Computed values

| crystal | space group | theory | remark | result |
|---|---|---|---|---|
| K3NbO4 | Imm2 | LDA | - | hole effective mass (harmonic mean over directions) 2.898 m₀ |
| Cs3AgAuI | I4/mmm | MS-PBEl | - | hole effective mass (harmonic mean over directions) 0.456 m₀; mixing enthalpy with respect to P4/mmm Cs3Au2I and P4/mmm Cs3Ag2I 2.828 meV per atom |
| Pb5Se4Te | R3m | r²SCAN | - | hole effective mass (harmonic mean over directions) 1.600 m₀ |
| Pb3Hf2O7 | I4/mmm | PBEsol | - | hole effective mass (harmonic mean over directions) 0.524 m₀ |
| SrMg2As2 | I4/mmm | SCAN | - | hole effective mass (harmonic mean over directions) 0.430 m₀; median ħω of optical transitions 4.065 eV |
| HfTiO6 | Pm | HSE06+D3(BJ) | doubtful | hole effective mass (harmonic mean over directions) 5.025 m₀ |
| Mg2HgZnSe4 | P3m1 | PBEsol | - | hole effective mass (harmonic mean over directions) 0.226 m₀; polycrystalline shear modulus in the Voigt-Reuss-Hill approximation 16.35 GPa; Young's modulus (Voigt–Reuss–Hill average) 44.35 GPa; elastic constant C11 73.82 GPa; elastic constant C12 41.60 GPa |
| InAl3O6 | Cm | LDA | - | hole effective mass (harmonic mean over directions) 2.474 m₀ |